DFT results

formula, system, theory, remark, result
free-standing (01-12)-cut membrane of corundum-structured Al2O3 (R-3c) comprising 8 cationic layers, "both surfaces with 1 × (2 Cl in place of one O) per 24 Å² cell each, indexed to a 4.8 Å × 4.8 Å × 13.0 Å cell", r2SCAN on r2SCAN+rVV10 geometries, not checked against measurements, "surface energy σ (mean of both faces, relative to the crystal and free HCl and H2O at 0 K) 1.42 J/m^2; energy above bulk α (corundum, R-3c) plus free HCl and H2O at 0 K 268.9 meV per cation; substitution energy per O replaced with 2 Cl, relative to the clean slab, with HCl as reactant and H2O as by-product (negative if exothermic) -0.813 eV; magnitude of the vacuum-level step across the film 0.01 eV"
α-cristobalite SiO2(101) surface with 4.9 single silanol groups per nm², "band of the rock of CH2 bonded to C and O (mixed with the O-C stretch of CH2 bonded to C and O; the 2nd highest in wavenumber of 3 such; one mode per cell) at the reacting site after the step O-HfCl3* + glycol → O-HfCl2(OCH2CH2OH)* + HCl (earlier: HfCl4 binds at O-H and loses Cl as HCl), cell area 1.6 nm²", GGA-PBEsol, not checked against measurements; another conformer than in r2SCAN+rVV10; the product may have lower forms, IR intensity per cell with the field normal to the surface 2.0 km/mol